First-principles data

monoclinic LuSbO4 (space group P2_1/c) was studied in DFT (PBEsol), where its lowest optical phonon at the zone centre (negative if imaginary) equals 70.00 cm⁻¹, its mean electronic relative permittivity equals 4.482 and its long-wavelength refractive index (mean over directions) equals 2.117.
orthorhombic hafnium digermanide (space group Cmcm) was studied in PET-MAD-S 1.6 (machine-learned potential), where its lowest optical phonon at the zone centre (negative if imaginary) equals 73.48 cm⁻¹.